Simulation summary

Calculations on C12H4B2Br2Cl4 (C2/c) with r2SCAN+rVV10 yield an elastic constant C44 of 5.8 GPa, an elastic constant C55 of 11.4 GPa, an elastic constant C66 of 3.8 GPa, an elastic constant C15 of -1.1 GPa, an elastic constant C25 of 4.0 GPa and an elastic constant C35 of -1.0 GPa.

Calculations on C8H14O12Zn (P-1) with r2SCAN+rVV10 yield an elastic constant C45 of 4.1 GPa, an elastic constant C46 of 0.6 GPa and an elastic constant C56 of -0.5 GPa.

Calculations on Ca2Pd2Cu (Immm) with r2SCAN yield an elastic constant C44 of 20.5 GPa, an elastic constant C55 of 20.6 GPa and an elastic constant C66 of 45.2 GPa.

Calculations on Cu2RhO6Se (C2/c) with r2SCAN yield an elastic constant C11 of 179 GPa, an elastic constant C12 of 103 GPa, an elastic constant C13 of 108 GPa, an elastic constant C22 of 223 GPa, an elastic constant C23 of 106 GPa and an elastic constant C33 of 273 GPa.

With r2SCAN, we obtain for PdIrLa2P2O2 (P-4m2) an elastic constant C11 of 194 GPa, an elastic constant C12 of 58.5 GPa, an elastic constant C13 of 72.8 GPa, an elastic constant C33 of 126 GPa, an elastic constant C44 of 36.7 GPa and an elastic constant C66 of 24.9 GPa.

With r2SCAN+rVV10, we obtain for Ni(C2H8N2)(C2O4) (C2/m) an elastic constant C46 of 4.7 GPa.

With r2SCAN, we obtain for chromium silicide (Cr3Si4) (I4/mmm) an elastic constant C11 of 343 GPa, an elastic constant C12 of 163 GPa, an elastic constant C13 of 132 GPa, an elastic constant C33 of 472 GPa, an elastic constant C44 of 219 GPa and an elastic constant C66 of 204 GPa.

With r2SCAN, we obtain for Cs4H5Se3O16As (P2_1) an elastic constant C11 of 23.7 GPa, an elastic constant C12 of 14.0 GPa, an elastic constant C13 of 15.3 GPa, an elastic constant C22 of 28.2 GPa, an elastic constant C23 of 13.7 GPa and an elastic constant C33 of 29.7 GPa.

With r2SCAN, we obtain for magnesium zinc sulfide (MgZn2S3) (Cmc2_1) an elastic constant C11 of 112 GPa, an elastic constant C12 of 56.1 GPa, an elastic constant C13 of 45.2 GPa, an elastic constant C22 of 112 GPa, an elastic constant C23 of 45.6 GPa and an elastic constant C33 of 125 GPa.

With r2SCAN, we obtain for the Ti-Nb-Cr compound TiNbCr (Imma) an elastic constant C11 of 181 GPa, an elastic constant C12 of 85.1 GPa, an elastic constant C13 of 71.5 GPa, an elastic constant C22 of 214 GPa, an elastic constant C23 of 107 GPa and an elastic constant C33 of 159 GPa.

With r2SCAN, we obtain for strontium lanthanum palladium phosphide (SrLaPd2P2) (P-3m1) an elastic constant C11 of 177 GPa, an elastic constant C12 of 91.1 GPa, an elastic constant C13 of 45.5 GPa, an elastic constant C33 of 131 GPa, an elastic constant C44 of 37.4 GPa and an elastic constant C14 of -5.3 GPa.

Calculations on Nd2W2O13Te2 (P-1) with r2SCAN yield an elastic constant C44 of 45.6 GPa, an elastic constant C55 of 45.2 GPa, an elastic constant C66 of 48.9 GPa, an elastic constant C14 of -10.6 GPa, an elastic constant C15 of 5.9 GPa and an elastic constant C16 of -19.8 GPa.

With r2SCAN, we obtain for Ba7SiO4(BO3)3Br (P63mc) an elastic constant C11 of 100 GPa, an elastic constant C12 of 50.5 GPa, an elastic constant C13 of 52.1 GPa, an elastic constant C33 of 132 GPa and an elastic constant C44 of 34.4 GPa.

Calculations on Ni2IrSb6 (P-31m) with r2SCAN yield an elastic constant C11 of 207 GPa, an elastic constant C12 of 67.2 GPa, an elastic constant C13 of 72.2 GPa, an elastic constant C33 of 144 GPa, an elastic constant C44 of 89.4 GPa and an elastic constant C15 of 8.6 GPa.

With r2SCAN, we obtain for SrIn5 (P6/mmm) an elastic constant C11 of 61.1 GPa, an elastic constant C12 of 43.3 GPa, an elastic constant C13 of 21.5 GPa, an elastic constant C33 of 49.5 GPa and an elastic constant C44 of 17.1 GPa.

With r2SCAN, we obtain for lithium calcium phosphide (LiCaP) (Pnma) an elastic constant C11 of 121 GPa, an elastic constant C12 of 22.6 GPa, an elastic constant C13 of 19.8 GPa, an elastic constant C22 of 124 GPa, an elastic constant C23 of 43.0 GPa and an elastic constant C33 of 63.4 GPa.